compound & symmetry & theory & remark & computed least direct gap [eV] \\
\hline
PrP3O9·3H2O & P-6 & HSE & 4f levels left out & 7.64 \\